Computed values

According to PBEsol, PtS (P42/mmc) (-1% biaxial strain in the (001) plane) has an energy relative to the unstrained cell of 1.881 meV/atom and a mean in-plane stress, positive in tension of -1.594 GPa. According to PBEsol, PtCoO₂ (R3̄m, no. 166) (-4.5% uniaxial strain along [11-20]) (remark: doubtful) has an energy relative to the unstrained cell of 20.67 meV/atom. At the r2SCAN+D3(BJ) level, PaOBr3 (C2/m) (+3.6% shear strain between [100] and [010]) shows an energy relative to the unstrained cell of 0.531 meV/atom and a shear stress of 0.159 GPa. At the GFN1-xTB (tight binding) level, rutile TiO2 (P42/mnm) (+3% biaxial strain in the (110) plane, other dimensions held) shows an energy relative to the unstrained cell of 18.85 meV/atom and a mean in-plane stress, positive in tension of 10.07 GPa. According to PBEsol, K2NiF4-type barium orthostannate (+1.5% biaxial strain in the (001) plane) has an energy relative to the unstrained cell of 4.014 meV/atom and a mean in-plane stress, positive in tension of 2.707 GPa. According to PET-OMat-S+D3(BJ) (machine-learned potential), an atomically thin sheet of tantalum iridium telluride (+0.5% biaxial strain in its plane) has an energy relative to the unstrained cell of 0.511 meV/atom and a mean in-plane stress, positive in tension of 0.415 N/m. At the PBE+D3(BJ) level, WMoS₂Te₂ (P3m1, no. 156) (+0.75% biaxial strain in the (0001) plane) shows an energy relative to the unstrained cell of 1.433 meV/atom and a mean in-plane stress, positive in tension of 1.569 GPa. At the PBEsol level, a sheet of WSSe (+1.6% biaxial strain in its plane) shows an energy relative to the unstrained cell of 7.501 meV/atom and a mean in-plane stress, positive in tension of 2.532 N/m. At the PBEsol level, theta-Al₂Cu (I4/mcm, no. 140) (+1% biaxial strain in the (001) plane) shows an energy relative to the unstrained cell of 1.805 meV/atom and a mean in-plane stress, positive in tension of 1.975 GPa. At the PET-OMAD-S (machine-learned potential) level, Pt₂Bi (P4/nmm, no. 129) (+1% biaxial strain in the (100) plane) shows an energy relative to the unstrained cell of -0.062 meV/atom and a mean in-plane stress, positive in tension of -0.229 GPa. At the PBE level, rhombohedral BTO (R3m, no. 160) (-2.4% biaxial strain in the (0001) plane) shows an energy relative to the unstrained cell of 15.43 meV/atom and a mean in-plane stress, positive in tension of -7.816 GPa. At the r²SCAN level, Pt2Ru2GeSi3 (Pm) (-3% biaxial strain in the (001) plane) shows an energy relative to the unstrained cell of 29.09 meV/atom and a mean in-plane stress, positive in tension of -11.06 GPa. According to GFN1-xTB (tight binding), Bi₄Se₃Te₃ (Pm, no. 6) (+1% biaxial strain in the (001) plane) has an energy relative to the unstrained cell of 1.465 meV/atom and a mean in-plane stress, positive in tension of 0.859 GPa. At the rigid-ion Morse (force field) level, Sn2GeSiO8 (Cmmm) (+1.5% uniaxial strain along [010]) shows an energy relative to the unstrained cell of 3.342 meV/atom and a uniaxial stress, positive in tension of 6.760 GPa. According to GFN1-xTB (tight binding), SnSi4C5 (I-4m2) (-0.75% biaxial strain in the (001) plane) has an energy relative to the unstrained cell of 1.434 meV/atom and a mean in-plane stress, positive in tension of -2.648 GPa. According to PBEsol, AgYO₂ (P6₃/mmc, no. 194) (-1.5% biaxial strain in the (11-20) plane) has an energy relative to the unstrained cell of 5.906 meV/atom and a mean in-plane stress, positive in tension of -3.796 GPa.